DFT results

scalar-relativistic r2SCAN run on isolated neutral Ru–Xe atom pair, lowest state found, a positive value means Xe is the positive end of the dipole finished: dipole moment at a separation of 0.35 Å = -4.27 D, dipole moment at a separation of 0.4 Å = -3.61 D, dipole moment at a separation of 0.45 Å = -4.02 D, dipole moment at a separation of 0.5 Å = -4.00 D, dipole moment at a separation of 0.6 Å = 3.17 D, dipole moment at a separation of 0.7 Å = 1.54 D
PBEsol on r2SCAN geometries run on cubic purple gold (space group Fm-3m), shear displacement of 1/2[110] across the (001) slip plane, d = 1.50 Å between the atomic planes on either side of the cut (remark: not checked against measurements) finished: unstable stacking fault energy γ_usf with relaxation only normal to the slip plane = 1958 mJ/m²
RPBE ΔSCF on r2SCAN+rVV10 geometries run on bare, unpassivated (100) TiN, surface Ti atom (bonded to 5 N, and to Cl of the adsorbate; 0.1 Å below the adsorbate-free surface's top heavy atom; one of 2 alike) beside intact adsorbed SiH2Cl2, coverage = 0.86/nm2 (remark: its lab check passed, but had no case like this; its calibration, in a metal, may not carry over; at best metastable, as a reacted form is lower) finished: Fermi-referenced Ti 2p3/2 XPS binding energy calibrated to a single measured peak = 454.74 eV
PBEsol run on Si at the Σ5 (210)[001] symmetric tilt grain boundary in bcc Mo, one solute atom per 0.89 nm² (remark: only its sign in r2SCAN was checked against measurements) finished: ΔW_sep per solute atom (Rice-Wang), solute at the most stable site of either fracture surface, negative for embrittlement = -0.32 eV
B3LYP-D4/C-PCM run on second transition state in the aqueous cleavage of the Si-C bond of Si(OH)3-CH2NH2 (a cluster model of a low-k film, as made or after a plasma) by water, 3 further explicit waters, in pure water, associative path; at this point: Si-C breaks and H transfer finished: Si–C(leaving group) distance = 2.742 angstrom, magnitude of the imaginary vibrational frequency = 294 cm-1
PBEsol + dilute-defect thermodynamics with r2SCAN vibrations run on OsAl (space group Pm-3m), interstitial Al, Al-Al dumbbell on Al's site, oriented about ⟨110⟩ (remark: not checked against measurements; uses lower magnetic states in which it wasn't relaxed) finished: log₁₀ of the thermal-equilibrium defect concentration per lattice site at 400 °C at exact stoichiometry = -40.5, log10 of the equilibrium defect concentration per lattice site at 400 °C with 0.2 at.% excess Al = -38.2, log10 of the equilibrium defect concentration per lattice site at 400 °C with 0.2 at.% excess Os = -42.7
a collision-limit estimate on ωB97M(2)//PBE0-D3(BJ) run on gas-phase reaction InH3(CO) → InH3 + CO (remark: not checked against measurements) finished: upper bound on log10(k∞/s⁻¹) at 200 °C = 13.0
r2SCAN run on low-density non-crystalline InGaZnO₄ (mass density 5.53 g/cm³), Ga atom (bonded to 4 O; 2.92 Å from the defect) at interstitial H (charge +1; as a hydroxyl; nearest metals Zn at 2.4 Å, In at 2.6 Å, In at 2.7 Å, Ga at 2.9 Å and In at 3.4 Å) (remark: not checked against measurements; a learned potential made the glass; includes a lasting rearrangement of the glass; without the cell's charged background, about 0.2 eV higher per unit of positive charge; with the core hole its sign may differ) finished: Ga 1s BE shift (initial state only) vs. mean Ga BE of the defect-free film = 0.18 eV, defect-induced initial-state shift in the Ga 1s binding energy of the same atom = -0.07 eV
transition-state theory on PBE0-D3(BJ) run on gas-phase reaction Si2Cl6 + H2O → Si(SiCl3)Cl2(OH) + HCl (remark: not checked against measurements; the barrier from the reactants' complex may be much higher) finished: log10 of the effective first-order rate constant in s⁻¹ for 100 Pa of coreactant at 200 °C = -4.1, log10 of the effective first-order rate constant in s⁻¹ for 100 Pa of coreactant at 300 °C = -2.9, log10 of the effective first-order rate constant in s⁻¹ for 100 Pa of coreactant at 400 °C = -2.1
transition-state theory on r2SCAN+rVV10 run on OH-terminated amorphous SiO₂ (4.1 OH nm⁻²), Mo(CO)6 adsorbed on a full inhibitor layer of CF3COOH (bound by CF3COOH + OH* → C2O2F3* + H2O; 3.4 per nm²), less one molecule per cell,, lateral cell area: 1.45 nm² (remark: not checked against measurements; one patch of a glass that a learned potential made; the slab has a lower form; with estimated vibrations) finished: Arrhenius Ea for molecular desorption at 250 °C = 0.57 eV, log10 of the pre-exponential factor for molecular desorption in s⁻¹ at 250 °C = 16.4, base-10 logarithm of the rate constant for desorption of the intact molecule in s⁻¹ at 150 °C = 9.6, base-10 logarithm of the rate constant for desorption of the intact molecule in s⁻¹ at 250 °C = 11.0, base-10 logarithm of the rate constant for desorption of the intact molecule in s⁻¹ at 350 °C = 11.8
ωB97M-V//r2SCAN+rVV10 run on H2S adsorbed on GaN(10-10), with one NH2 on each top Ga and one H on each top N, coverage 1.01 per nm², intact (remark: not checked against measurements) finished: adsorption energy E_ads (negative = exothermic) = -0.34 eV
HSE06 (partly with r2SCAN force constants) + T-matrix and Boltzmann transport run on aluminum nitride, substitutional Hf impurity at the Al site (HfAl), N_defect = 1e20 cm^-3, charge state +1, free-carrier scattering omitted (remark: the same calculation in r2SCAN missed its lab check on dopants that give free carriers; the defect's scattering is probably a little low) finished: mean inverse phonon lifetime at 2 THz from defect-induced force-constant changes alone = 0.44 ns⁻¹, mean inverse phonon lifetime at 3 THz from defect-induced force-constant changes alone = 2.6 ns⁻¹, mean inverse phonon lifetime at 4 THz from defect-induced force-constant changes alone = 10 ns⁻¹, mean inverse phonon lifetime at 6 THz from defect-induced force-constant changes alone = 79 ns⁻¹, mean inverse phonon lifetime at 8 THz from defect-induced force-constant changes alone = 54 ns⁻¹, mean inverse phonon lifetime at 12 THz from defect-induced force-constant changes alone = 24 ns⁻¹